Computed values

r2SCAN gives LiFe₂Al in I4/mmm, tetragonal a bulk modulus of 103 GPa.

r2SCAN predicts that Pt₃IrS₄ in Cmmm, orthorhombic has a bulk modulus of 135 GPa.

PBEsol predicts that Ir₄GaGe₃ in Pm, monoclinic has a bulk modulus of 185 GPa.

r2SCAN+rVV10 gives Cs₂MgH₄ in I4/mmm, tetragonal a bulk modulus of 20 GPa.